DFT results

m-HfO2, nearest-neighbor H_{i}–Y_{Hf} pair, charge -1, spin 1/2, about C1 symmetry, nucleus: Hf with 7 O at 2.05 to 2.24 Å, 3.54 Å from the atom with the most spin by HSE06 (remark: hardly checked against measurements for such a metal; this charge is never the stable one; the orbital term is left out, and may be large; the isotropic part lacks core polarization) → isotropic hyperfine coupling constant of ¹⁷⁷Hf 13.5 MHz, dipolar ¹⁷⁷Hf hyperfine coupling constant T (A∥ = a_iso + 2T) -0.39 MHz